Cu2VTe3Se [Cm] by r²SCAN+D3(BJ) → mean bond length between the Te site and its 3 nearest neighbours 2.539 Å
SnPt3Te8 [C2/m] by r²SCAN+D3(BJ) → mean bond length between the Te site and its 3 nearest neighbours 2.767 Å
CrPTe3 [C2/m] by rev-vdW-DF2 → mean bond length between the Te site and its 3 nearest neighbours 2.687 Å
WTiSn2Te8 [C2/m] by r2SCAN → mean bond length between the Te site and its 3 nearest neighbours 2.882 Å
V2Sn3Te10 [C2/m] by r²SCAN+D3(BJ) → mean bond length between the Te site and its 3 nearest neighbours 2.868 Å
Sn2CdHgTe4 [P2/m] by r2SCAN → mean bond length between the Te site and its 3 nearest neighbours 3.096 Å
Hf2NbTe6 [C2/m] by r²SCAN+D3(BJ) → mean bond length between the Te site and its 3 nearest neighbours 2.850 Å
AlGaTe2 [Cm] by HSE06+D3 → mean bond length between the Te site and its 3 nearest neighbours 2.671 Å